1. gas-phase dissociative ionization e⁻ + SnH(NMe2) → SnH + NMe2⁺ + 2 e⁻: r²SCAN-D4//ωB97X-D3(BJ) (remark: not checked against measurements; a ground state's spin is unsure; the ion is taken intact, though it has a lower isomer) thermodynamic energy threshold E_thr at 0 K 11.16 eV
2. interstitial F in amorphous In-Ga-Zn oxide (In:Ga:Zn = 2:3:1), at a site where it rests at charge -1 as a fluoride ion, with F bonded to Ga at 1.88 Å, Zn at 1.97 Å, Fermi level at the conduction band minimum, against ½F2: DD-PBE0 (remark: a learned potential made the glass; not checked against measurements; one site in one model; includes a lasting rearrangement of the glass) E^f (q = -1) -2.97 eV